compound & case & method & remark & q_Si (IAO, ground state) [e] \\
\hline
Si(001)–SiO2 interface model 3 & Si atom (bonded to 2 O at 1.64 Å, 1 N at 1.68 Å and 1 Si at 2.29 Å; bonded to the added N; 0.6 Å into the Si from the interface) at a regular Si-Si bond with added NH (charge 0; 1.2 Å into the Si from the interface) in a stack & HSE06 hybrid DFT & one small model of the interface & 1.38 \\
commensurately grown Si0.5Ge0.5 on the (001) surface of silicon & Si atom (bonded to 1 H at 1.58 Å and 3 Si at 2.33 to 2.34 Å; bonded to the added H; 5.9 Å into the Si from the interface) at interstitial H (charge +1; 6.8 Å into the Si from the interface) in a stack & HSE06 hybrid DFT & one small model of the interface & 0.23 \\